Simulation summary

Al3Pt2 [P-3m1, no. 164], free-standing [2-1-10] NW (diameter 0.49 nm), 5 atoms per repeat, as Al3Pt2, 300 K, current along the wire / r2SCAN (remark: not checked against measurements; partly reconstructed from the ideal cut) / ballistic conductance for a Fermi level shift of -0.2 eV 3.00 G₀ / ballistic conductance for a Fermi level shift of -0.1 eV 3.00 G₀ / ballistic conductance for a Fermi level shift of +0.1 eV 3.00 G₀ / ballistic conductance for a Fermi level shift of +0.2 eV 2.97 G₀